DFT results

1. alpha-quartz SiO₂(0001) carrying 9.7 geminal silanols per square nanometre, those unreacted O-H bonds that were held in place (11 per cell) around the step O-H* + SiMe3(NMe2) → O-SiMe3* + HNMe2, 1.4 nm² cell: finite-field PBEsol (remark: not checked against measurements; each bond is taken as a local mode) total stretching-mode intensity IIR before the reaction step (surface-normal field) 16 km/mol